Simulation summary

When an Al atom (in C2H6Al; bonded to 2 C, and to 2 O of the surface) of the adsorbed product of the step O-H* + AlMe3 → O-AlMe2* + CH4 on amorphous Al2O3 with 7.2 OH groups/nm² (θ = 0.90 nm⁻²) is calculated with r2SCAN ΔSCF on r2SCAN+rVV10 geometries (remark: its lab check passed, but had no case like this; one small patch, and a learned potential made the glass; the surface is metastable, as it has a lower form; the product may have lower forms), the core-level Al 2p3/2 binding-energy shift (relative to the substrate's own line) is -0.59 eV, the initial-state part of the Al 2p3/2 shift (relative to the substrate's own line) is -0.76 eV and the final-state (screening) part of the Al 2p3/2 shift (relative to the substrate's own line) is 0.17 eV.